DFT results

At the r2SCAN shifted to the HSE06 gap level, rhombohedral In<sub>2</sub>Zn<sub>2</sub>O<sub>5</sub> in R3m, rhombohedral shows a theoretical onset–gap separation (E<sub>onset</sub> − E<sub>gap</sub>) of 0.11 eV, a threshold energy for direct absorption of 10 per micrometer of 3.41 eV, an optical absorption coefficient for vertical transitions at a wavelength of 589 nm of 0.00 per μm and a theoretical maximum power conversion efficiency of a 0.5 μm thick solar cell from direct absorption of 10.9 %. At the r2SCAN level, cubic In<sub>3</sub>O<sub>4</sub> in Fd-3m, cubic shows a formation enthalpy of -1.65 eV/atom. According to r2SCAN+SOC, monoclinic Mn<sub>2</sub>TeSe<sub>3</sub> in Pm, monoclinic has an anisotropy constant K of 3.16 MJ/m³, a magnetocrystalline anisotropy energy of 1.3 meV per magnetic atom, an anisotropy field B<sub>a</sub> of 15 T, a magnetic hardness parameter √(K/(μ₀M_s²)) of 3.72, a theoretical maximum energy product of 57 kJ/m³ and a spin part of the magnetisation of 0.54 T. At the r2SCAN level, orthorhombic Ba<sub>2</sub>GeN<sub>2</sub> in Cmce, orthorhombic shows a Re ε<sub>r</sub> at 633 nm wavelength of 7.2 and an absorptive part ε<sub>2</sub> of the complex permittivity for 633 nm light of 2.9. At the r2SCAN+rVV10 level, K2Sc2PuS6 in C2/m shows a spontaneous magnetization of 0.17 T. According to r2SCAN+rVV10, orthorhombic ZnEuBaTe<sub>3</sub> in Cmcm, orthorhombic has a spontaneous magnetization of 0.40 T and a spin polarization P at the Fermi energy of 87 %. According to r2SCAN+rVV10, rhombohedral AgCSO<sub>3</sub>F<sub>3</sub> in R-3, rhombohedral has an Ag 4d orbital occupancy per atom of 9.9, an occupied Ag 4d band center relative to the valence band maximum of -1.37 eV, a C 2p orbital occupancy per atom of 1.4, an occupied C 2p band center relative to the valence band maximum of -8.69 eV, a S 3p orbital occupancy per atom of 1.4 and an occupied S 3p band center relative to the valence band maximum of -6.86 eV. According to r2SCAN+U, SrMn2(PO4)2 in R-3 has an average spin moment per Mn atom including induced moments of 5 μ_B.